Calculated properties

* HfZrB [P2/m], +0.8% biaxial strain in the (001) plane: PBEsol density of states within about 0.4 eV of the Fermi level 0.616 states/eV per atom, energy relative to the unstrained cell 1.847 meV/atom, mean in-plane stress, positive in tension 2.478 GPa
* YFe2Al2 [I4/mmm], spins ferromagnetic: r²SCAN-L density of states within about 0.4 eV of the Fermi level 0.896 states/eV per atom, spin polarisation near the Fermi level -23.83 %, largest spin moment on one atom 1.378 μB
* HfCoSi [Pnma], +2% biaxial strain in the (010) plane: rSCAN density of states within about 0.4 eV of the Fermi level 0.650 states/eV per atom
* Ni5O8 [F-43m]: r²SCAN+rVV10 (remark: doubtful) density of states within about 0.4 eV of the Fermi level 0.402 states/eV per atom, largest spin moment on one atom 1.630 μB
* Ti2Rh2Co2ZnAl [P-4m2]: MVS density of states within about 0.4 eV of the Fermi level 0.572 states/eV per atom
* Zn6Te5Se [C2/m]: r2SCAN density of states within about 0.4 eV of the Fermi level 0.385 states/eV per atom
* TaMoV2GeSi [Pm]: PBEsol density of states within about 0.4 eV of the Fermi level 0.601 states/eV per atom
* Co6Sn5Al [Cmmm], +2.4% biaxial strain in the (010) plane: HSE06 density of states within about 0.4 eV of the Fermi level 0.203 states/eV per atom, spin polarisation near the Fermi level 14.92 %, largest spin moment on one atom 1.209 μB
* SrFeRhAs2 [F222], F222 order: vdW-DF-cx density of states within about 0.4 eV of the Fermi level 0.539 states/eV per atom
* Ba3Mn2S6 [I4/mmm], spins ferromagnetic: r2SCAN density of states within about 0.4 eV of the Fermi level 0.289 states/eV per atom, spin polarisation near the Fermi level 74.87 %, largest spin moment on one atom 3.762 μB
* CrTa4NbGe6 [P2/m]: PBEsol density of states within about 0.4 eV of the Fermi level 0.647 states/eV per atom, spin polarisation near the Fermi level 8.29 %, shear modulus (Hill average) 52.06 GPa, Young's modulus (Hill average) 139.7 GPa, largest spin moment on one atom 2.594 μB, Poisson's ratio (Hill average) 0.342
* Ti2Pt3S3Se7 [P3m1]: rev-vdW-DF2 density of states within about 0.4 eV of the Fermi level 0.320 states/eV per atom
* Ag8InSn2 [C2/m]: rev-vdW-DF2 density of states within about 0.4 eV of the Fermi level 0.299 states/eV per atom
* Co15AgSn4 [P4/mmm]: LDA density of states within about 0.4 eV of the Fermi level 1.610 states/eV per atom, spin polarisation near the Fermi level -62.75 %, largest spin moment on one atom 1.647 μB
* VMo2Si3C6 [P3m1], +1% uniaxial strain along [1-100]: r2SCAN density of states within about 0.4 eV of the Fermi level 0.299 states/eV per atom, energy relative to the unstrained cell 1.051 meV/atom, uniaxial stress, positive in tension 3.058 GPa
* HfZr3P4 [P-3m1], +2.25% shear strain between [11-20] and [1-100]: r2SCAN density of states within about 0.4 eV of the Fermi level 0.295 states/eV per atom, energy relative to the unstrained cell 1.946 meV/atom, shear stress 1.495 GPa